DFT results

Compound & Symmetry & Case & Functional & Remark & Specific surface energy [J m⁻²] \\
\hline
B$_2$CaRh$_2$ & #70 & (010) surface plane, slab thickness = 4.6 Å & HSE06 & doubtful: it includes the strain energy of another functional's geometry & 1.8 \\